Simulation summary

formula, case, functional, remark, result
the gas-phase dissociative ionization e⁻ + AlMe2(CH2Ph) → AlMe2 + CH2Ph⁺ + 2 e⁻, -, ωB97M-V//ωB97X-D3(BJ), not checked against measurements, thermochemical threshold energy at 0 K 10.31 eV
a-Al2O3, "reaction Al-O + HBr → Al-Br + H-O of one molecule with one Al-O bond, at one 1.72 Å bond picked for a low product, with the attacked Al bonded to 4 O, and the leaving O to 3 Al at angles of 127° and 148° to the bond, in the product", r2SCAN+rVV10, a learned potential made the glass; other bonds change too; the molecule falls apart with no barrier; the attacked bond doesn't fully break, distance from the attacked Al to the leaving O 1.75 Å; distance from the attacked Al to the molecule's Br 2.78 Å; distance from the molecule's Br to the transferred H 3.07 Å; distance from the leaving O to the transferred H 0.97 Å
otherwise clean Si(001)-(2×1) surface, "reaction Ga(C2H5)2* → GaC2H5* + H* + C2H4(g) (β-hydride elimination; the group's β H atom goes to a surface Si atom that is three or more bonds from its site) at the two atoms of one dimer (Si-Ga(C2H5)2 and Si-H), 2.36 nm² cell", RPBE//r2SCAN+rVV10, not checked against measurements; the surface rearranged as it relaxed, desorption energy of the gaseous product 0.01 eV
silicon nitride wet-etch step in which aqueous H3O⁺ breaks the Si-N bond of the model cluster Si(NH2)3-NH2 by acid hydrolysis, "3 further explicit waters, etchant at 1 mol/L, associative path", ωB97M-V/SMD//B3LYP-D4, this method missed its lab check; the change with temperature is unreliable; ωB97M-V's Si-N barriers are far below those from measured etch rates, "Gibbs energy barrier at 80 °C (largest rise from the reactants or any minimum reached first) 37.9 kJ/mol; log10 of the Eyring rate per bond in s⁻¹ (80 °C, 1 mol/L of etchant) 7.3; Gibbs energy barrier at 160 °C (largest rise from the reactants or any minimum reached first) 36.6 kJ/mol; log10 of the Eyring rate per bond in s⁻¹ (160 °C, 1 mol/L of etchant) 8.5"
gaseous SiMe(NEt2), name: (diethylamido)(methyl)silicon, B2GP-PLYP-D3(BJ)//ωB97X-D3(BJ), not checked against measurements, vertical ionization energy 7.75 eV; adiabatic ionization energy 7.28 eV
amorphous TiO2 with 4.1 OH per nm², "reaction Ru(chd)(CO)3 → Ru(chd)(CO)2* + CO (Ru(chd)(CO)3 = tricarbonyl(1,3-cyclohexadiene)ruthenium), 1.46 nm² cell", optB88-vdW//r2SCAN+rVV10, r2SCAN+rVV10 missed its lab check on barriers; a lower path may exist; one patch of a glass that a learned potential made, activation barrier (from the adsorbed state) 1.73 eV; transition-state energy (relative to the separated reactants) 0.62 eV
"GaN:B (6.25 cat%), layered hexagonal structure with the layers fixed flat", "stress-free, one quasi-random Ga45B3N48 cell", DFT (PBEsol), not checked against measurements, lattice constant a 3.235 Å; lattice constant c 4.908 Å
Σ99 (771)[1-10] symmetric tilt grain boundary in fcc Cu, -, r2SCAN + Landauer transport, this method missed its lab check; may depend on the cell's size, specific resistance 0.0825 fΩ m²; mean electron reflection probability 8.80 %; Landauer conductance per area 1.067 ×10¹⁵ S/m²
amorphous HfO2 film surface with an areal OH density of 6.7/nm², "inhibitor layer of phenylphosphonic acid (bound by PhPO3H2 + OH* → PC6H5O3* + H* + H2O), 1.19 nm² cell", rev-vdW-DF2//r2SCAN+rVV10, r2SCAN+rVV10 missed its lab check on layers' densities and losses; one patch of a glass that a learned potential made; the first product reacted further, reaction energy per added molecule (from 0 to 0.8 per nm²) -1.65 eV; reaction energy per added molecule (from 0.8 to 1.7 per nm²) -1.69 eV; reaction energy per added molecule (from 1.7 to 2.5 per nm²) -1.78 eV; reaction energy per added molecule (from 2.5 to 3.3 per nm²) -0.85 eV; reaction energy per added molecule (from 3.3 to 4.2 per nm²) 0.06 eV
splitting of CHCHO* into co-products HCO* and CH* on the (10-11) face of ruthenium, -, harmonic transition-state theory on RPBE//rev-vdW-DF2, -, "log10 of the forward rate constant in s⁻¹ (200 °C) 7.5; log10 of the forward rate constant in s⁻¹ (300 °C) 8.6; log10 of the forward rate constant in s⁻¹ (400 °C) 9.3; log10 of the backward rate constant in s⁻¹ (300 °C, per site at unit coverages) 0.6"
Hf(NEtMe)4 adsorbed on amorphous SiO2 with 4.1 F per nm², "coverage 0.69 per nm², intact", r2SCAN+rVV10, "one small patch, and a learned potential made the glass; the surface is metastable, as it has a lower form", deformation energy of the surface 2.84 eV; deformation energy of the adsorbate 1.20 eV; interaction energy of the deformed adsorbate and surface -5.41 eV; nonlocal dispersion term of the adsorption energy -0.78 eV
amorphous InGaZnO4 of low density (5.24 g/cm³), "O atom (bonded to 2 In and 1 Zn; to 2 In, 1 Ga and 1 Zn without the defect; 3.53 Å from the defect) at an O vacancy holding two H (charge +2; as one H on metal and a hydroxyl; the missing O was bonded to 2 In and 2 Zn; nearest metals Zn at 1.9 Å, Zn at 2.0 Å, In at 2.3 Å, In at 2.7 Å and Ga at 3.5 Å)", HSE06 on r2SCAN geometries, such values missed their lab check; a learned potential made the glass, quadrupole coupling C_Q of ¹⁷O 4.91 MHz
amorphous oxide with a metal composition of In:Ga:Zn = 2:1:3, "In atom (bonded to 7 O; 3.86 Å from the defect) at interstitial H (charge -1; as H on metal; nearest metals Zn at 1.6 Å, Zn at 1.9 Å, Zn at 2.1 Å, Zn at 2.3 Å and Zn at 3.0 Å)", LAK on r2SCAN geometries, "such values missed their lab check, which had only other elements; a learned potential made the glass; usually not the lowest form at this charge", quadrupole coupling C_Q of ¹¹⁵In 198 MHz
gas-phase reaction B(tBu)Cl2 → BCl2 + tBu, -, PBE0-D3(BJ), not checked against measurements, bond dissociation enthalpy at 298 K 380.9 kJ/mol; reaction entropy at 298 K and 1 bar 192 J/(mol K)
pyridine adsorbed on bare β-Ga2O3(010), "coverage 0.73 per nm², intact", r2SCAN+rVV10, "the surface is metastable, as it has a lower form", shortest bond from adsorbate N to surface Ga 2.02 Å; largest change in C-N bond length on adsorption 0.018 Å
SiO2 on Si(001) (model 3), O atom (bonded to 2 Si at 1.62 to 1.64 Å with an angle of 132°; 3.9 Å from the defect's centre; 1.7 Å into the Si from the interface) at a regular Si-Si bond with added H (charge -1; 0.5 Å into the Si from the interface) in a stack, HSE06 ΔSCF, "atoms' shifts narrowly missed their lab check; one small model of the interface; the passivant doesn't stay bonded at the defect; the named bond stays whole, and another breaks", core-level O 1s binding-energy shift (relative to the same atom without the defect) -0.31 eV
heavily doped SiGe (F-43m) with 3.7% substitution of Si by Bi ([Bi] = 8.7×10²⁰ cm⁻³), "ordered alloy, periodic array of neutral dopants, at the undoped r2SCAN lattice, no spin-orbit coupling", HSE06 on r2SCAN geometries, this method missed its lab check, optical effective mass of the electrons 0.375 m_e; unscreened plasma energy 1.79 eV
"P42/nmc-phase Hf0.5Zr0.5O2 with 3.12% La and 3.12% Gd cation substitution, compensated by vacancies on 1.56% of the O sites", "stress-free, one quasi-random Hf15Zr15LaGdO63 cell", r2SCAN+rVV10, "the tetragonal cell is distorted, and is tetragonal only on average", effective coordination number of La 7.6; mean bond length of La 2.467 Å; effective coordination number of Hf 6.5; mean bond length of Hf 2.128 Å; effective coordination number of Zr 6.7; mean bond length of Zr 2.153 Å
Cu atom dissolved interstitially in amorphous MgSiO3, "charge +1, mean over cells' lowest sites", r2SCAN meta-GGA, a learned potential made the glass, Bader charge of Cu 0.67 e; net spin moment 0 μB
Ruddlesden-Popper phase Ca4Zr3O10, "stress-free, space group P21/c, the ideal Ruddlesden-Popper cell's axes a ≤ b, single domain at 0 K and fixed strain", r2SCAN+rVV10 with PBEsol's Born charges and ε∞, not checked against measurements; the Ruddlesden-Popper cell can't hold tilts that may lower it, permittivity between fields of ±1 MV/cm (along b) 26.1; polarization induced by 1 MV/cm (along b) 2.22 μC/cm²; energy density stored at 1 MV/cm (along b) 1.11 J/cm³
gaseous Ta(vinyl)Cl4⁻, "doublet, anion of: tetrachloro(vinyl)tantalum", ωB97X-D3(BJ), -, Hirshfeld charge on the Ta atom 0.44 e; Hirshfeld charge on the vinyl ligand -0.29 e; least positive Hirshfeld charge on one Cl atom -0.34 e; most positive Hirshfeld charge on one Cl atom -0.25 e; Hirshfeld spin population on the Ta atom 0.75; Hirshfeld spin population on the vinyl ligand 0.09
TiCl4 adsorbed on TiN(111) terminated by a complete F layer on the sites of the next N layer, "coverage 1.08 per nm², intact", r2SCAN+rVV10, an idealized termination, shortest nonbonded distance from adsorbate Ti to surface F 3.51 Å; largest change in Ti-Cl bond length on adsorption 0.012 Å
near-interface W_Ga plus H in an a-HfO2/a-InGa3Zn2O8 stack, 1.5 Å into the amorphous InGa3Zn2O8 from interface 1, r2SCAN meta-GGA, one site in one model; includes a wider rearrangement of the stack; not checked against measurements, binding energy (positive if bound) relative to interstitial H 4.9 Å into the amorphous InGa3Zn2O8 (Fermi level at the VBM of amorphous InGa3Zn2O8) 0.88 eV; binding energy (positive if bound) relative to interstitial H 4.9 Å into the amorphous InGa3Zn2O8 (Fermi level at the CBM of amorphous InGa3Zn2O8) 0.88 eV
CdI2-type hafnium disulphide, "Mg interstitial, with the pure elements as reservoirs", r2SCAN+rVV10 with HSE06 band edges, a lower state may be missing; not checked against measurements, formation energy with Fermi level in mid gap -2.73 eV; most stable charge with Fermi level in mid gap 2 e